DFT results

formula	symmetry	case	theory	remark	result
Hf–O bond cleavage in Hf(OH)$_3$-OHf(OH)$_3$ (a cluster model of HfO$_2$) by H$_3$PO$_4$ in aqueous solution	-	microsolvated by 3 extra waters, 1 mol/L etchant, metal binds the entering ligand first	ωB97M-V/SMD//B3LYP-D4	this method missed its lab check; includes the metal's uptake of water; the metal may hold too few waters; forms with a further bridge, which can be much lower, were left out	electronic energy of the reactant complex relative to the separated reactants -190.1 kJ/mol; electronic energy of the first transition state relative to the separated reactants (Hf-O forms) -168.6 kJ/mol; electronic energy of the intermediate relative to the separated reactants (with the bond whole and a new group other than water on the metal) -221.3 kJ/mol; electronic energy of the second transition state relative to the separated reactants (Hf-O breaks) -158.4 kJ/mol; electronic energy of the product complex relative to the separated reactants -157.6 kJ/mol
aqueous [Rh(H$_2$O)$_6$]³⁺ ion	-	geometry: octahedral, multiplicity: 1	B3LYP-D4/C-PCM with no outer waters	-	highest harmonic wavenumber 3750 cm-1
Ge–Ge bond cleavage by water in the Ge cluster model GeH(GeH$_3$)F-GeH$_3$ in the aqueous phase	-	associative pathway in pure water, 3 extra explicit H2O	ωB97M-V/C-PCM//B3LYP-D4	this method missed its lab check; ωB97M-V's barriers for Ge and SiGe are far above those from measured etch rates	Gibbs energy barrier at 25 °C (largest rise from the reactants or any minimum reached first) 152.8 kJ/mol; log10 of the Eyring rate per bond in s⁻¹ (25 °C, in pure water) -14.0
elementary step SiHOH* + * → OH* + SiH* on Mo(111)	-	-	rev-vdW-DF2	-	O-Si distance in the transition state (breaking bond) 2.49 Å; magnitude of the transition state's imaginary frequency (rigid slab) 173 cm-1; net Bader charge on the adsorbate in the transition state -0.90 e; zero-point correction to the forward barrier -0.06 eV
near-interface oxygen vacancy in a-HfO$_2$/a-In$_2$O$_3$	-	a-In$_2$O$_3$ side, 1.6 Å from interface 2, site with 4 In nearest neighbors	HSE	one site in one model; shallow levels aren't counted; a nearby site is lower; a lower state of another sort isn't counted; a lower structure may be missing	stable charge across the gap of amorphous In2O3 2 e
diamond cubic silicon	Fd-3m	In substitutional, charge 0, spin 1/2, about Cs symmetry, nucleus: Si with 4 Si at 2.35 to 2.36 Å, 3.72 Å from the atom with the most spin	r2SCAN on HSE06 geometries	the cell is far too small for this state; the isotropic part lacks core polarization	isotropic ²⁹Si hyperfine coupling a -7.36 MHz; axial ²⁹Si hyperfine coupling b (A∥ = a + 2b) -3.45 MHz
a-InGaZnO$_4$ functionalized with OH at 6.9 groups/nm²	-	reacted CO (turned into CHO2 (with OH from the slab, on In and Zn)), surface coverage 0.86 nm⁻²	r2SCAN on r2SCAN+rVV10 geometries	one small patch, and a learned potential made the glass; the surface is metastable, as it has a lower form; other products may be lower	shift of the vacuum level by the adsorbate (relative to the adsorbate-free surface) -0.11 eV
bare amorphous Al2O3	-	surface O atom (bonded to H and 2 Al; level with the adsorbate-free surface's top heavy atom) beside reacted HCl (split into Cl (on Al) and H (on O)), coverage 0.90 per nm²	r2SCAN+rVV10	one small patch, and a learned potential made the glass; other products may be lower	bond length O-H 0.96 Å; shortest bond length O-Al 1.83 Å; longest bond length O-Al 1.90 Å
gaseous SeMe(iPr)⁺	-	doublet, cation of: isopropyl(methyl)selenium	ωB97X-D3(BJ)	-	Hirshfeld charge on the Se atom 0.52 e; Hirshfeld charge on the methyl ligand 0.20 e; Hirshfeld charge on the isopropyl ligand 0.28 e; Hirshfeld spin population on the Se atom 0.85; Hirshfeld spin population on the methyl ligand 0.08; Hirshfeld spin population on the isopropyl ligand 0.07
2H-WSe2	P63/mmc	vacancy of W next to interstitial H, 2H polytype, at the measured lattice, charge -1, C2v symmetry	RPBE	the ground state's spin is unsure; may depend on the cell's size and k-points	mean distance from H to 2 W neighbours (for the defect's H) 1.867 Å
a free-standing (01-11) film of 6 cation layers cut from hexagonal (P-3m1) La2O3	-	indexed on a 3.9 × 3.9 × 6.1 Å cell, at -2% biaxial strain, bare	r2SCAN+rVV10	not checked against measurements	in-plane stress along the cell's 3.85 Å edge (of the equally strained bulk crystal, positive if tensile) -2.41 GPa; in-plane stress perpendicular to the cell's 3.85 Å edge (of the equally strained bulk crystal, positive if tensile) -2.99 GPa; in-plane shear stress magnitude along the cell's 3.85 Å edge (of the equally strained bulk crystal) 0.07 GPa; surface stress along the cell's 3.85 Å edge (positive if tensile) 1.84 N/m; surface stress perpendicular to the cell's 3.85 Å edge (positive if tensile) 1.19 N/m; magnitude of the shear surface stress along the cell's 3.85 Å edge 0.01 N/m
α-quartz SiO2	P3221	Nb on Si's site, charge -1, spin 1, about C2 symmetry, nucleus: O with 1 Si at 1.58 Å and 1 Nb at 2.02 Å, 2.02 Å from the atom with the most spin, mean of 2 alike	HSE	-	principal ¹⁷O hyperfine value (smallest in size) 0.94 MHz; principal ¹⁷O hyperfine value (middle in size) -2.28 MHz; principal ¹⁷O hyperfine value (largest in size) 8.15 MHz; core-polarization part of the isotropic ¹⁷O hyperfine coupling 3.70 MHz
2H-molybdenum diselenide	P6$_3$/mmc	La dopant on a Mo site	r2SCAN+rVV10 with HSE06 band edges	the carriers may be the host's own; not converged with the cell's size; this method missed its lab check on levels	zero phonon line (electron capture at charge 0) 0.96 eV; relaxation energy (electron capture at charge 0) 0.04 eV; emission width at 300 K (electron capture at charge 0) 0.10 eV
fluorinated monoclinic HfO2(001), with 7.6 bridging F per nm²	-	recoil ejection of HfF from the surface, kick along the outward normal to the group HfF as a whole with ligands that it shared with its neighbours, which has 4 Hf-O, 1 Hf-F and 1 F-Hf bonds to the surface and whose Hf lies 1.13 Å below the highest atom, 1.06 nm² cell at 0 K, one trajectory after a recoil of 14.26 eV	r2SCAN molecular dynamics	may be off, as the trajectory didn't conserve energy well	magnetic moment within the HfF's atomic spheres (at 15.18 fs) 0.00 μB; magnetic moment within the HfF's atomic spheres (at 31.57 fs) 0.00 μB; magnetic moment within the HfF's atomic spheres (at 49.51 fs) 0.00 μB; magnetic moment within the HfF's atomic spheres (at 69.26 fs) 0.00 μB; magnetic moment within the HfF's atomic spheres (at 98.45 fs) 0.00 μB; magnetic moment within the HfF's atomic spheres (at 137.65 fs) 0.00 μB
gas-phase dissociative ionization e⁻ + aniline → Ph⁺ + NH2 + 2 e⁻	-	-	PBE0-D3(BJ)//ωB97X-D3(BJ)	-	thermochemical threshold energy at 0 K 12.65 eV
gas-phase dissociative electron attachment e⁻ + Mo(allyl)2 → Mo(allyl) + allyl⁻	-	-	ωB97M-V//ωB97X-D3(BJ)	not checked against measurements; a ground state's spin is unsure	thermochemical threshold energy at 0 K 2.67 eV
amorphous indium gallium zinc oxide with an atomic ratio of In:Ga:Zn = 1:1:2	-	36 Zn atoms, pristine structure from quench run 5	HSE06 on r2SCAN geometries	such values missed their lab check; a learned potential made the glass	mean size of the quadrupole coupling C_Q of ⁶⁷Zn (over all) 22.4 MHz; mean size of the quadrupole coupling C_Q of ⁶⁷Zn (over the 31 bonded to 4 O) 22.1 MHz; mean size of the quadrupole coupling C_Q of ⁶⁷Zn (over the 4 bonded to 5 O) 17.3 MHz
excess Ca atom dissolved in fluorosilicate glass (SiOF) at 7% F	-	energetically preferred site of each cell, arithmetic mean over cells	PBEsol on r2SCAN geometries	not checked against measurements; the glass is a bond-switching model	transition level above valence band (+2/0) 3.52 eV
Pt_Ta in TaSi$_2$(10-12) (Si-terminated, site depth 4.2 Å)	-	-	rev-vdW-DF2	this method missed its lab check on pure metals	substitution energy (Pt taken from solid Pt, Ta returned to solid Ta) 1.63 eV
the reaction Ni(CH3CH(CH2)CH3)Cl* → Ni(CH3C(CH2)CH3)Cl* + H* on Al/Ni-terminated NiAl(110)	-	-	RPBE//rev-vdW-DF2	this method puts whole depositions too far uphill	reaction energy (each species adsorbed separately) -0.33 eV
NH$_3$* dissociation to NH$_2$* + H* over the hexagonal MoSi$_2$(10-11) surface with Si termination	-	-	RPBE//rev-vdW-DF2	-	activation barrier from the adsorbed reactant 0.95 eV; energy of the transition state relative to the gas-phase reactant 0.46 eV
a free-standing (100) film of 6 cation layers cut from brookite (Pbca) TiO2	-	indexed on a 9.2 × 5.4 × 5.1 Å cell, in-plane lattice relaxed, with areas as cut, bare	r2SCAN+rVV10	not checked against measurements; these methods wrongly put other TiO2 phases below rutile	energy relative to the bulk rutile (P42/mnm) phase 364.0 meV per cation; energy of the crystal that it was cut from relative to the bulk rutile (P42/mnm) phase -15.8 meV per cation
aqueous half-reaction [MoOF5(OH)]²⁻ + H⁺ + e⁻ ⇌ [MoOF5]²⁻ + H2O	-	-	r2SCAN-D4/SMD//B3LYP-D4 with 12 explicit outer waters	the method's mean absolute error on like measurements is 0.30 V	standard reduction potential vs SHE 0.96 V
gaseous SbI2	-	name: antimony diiodide	ωB97M-V//ωB97X-D3(BJ)	not checked against measurements	vertical ionization energy 7.89 eV; adiabatic ionization energy 7.89 eV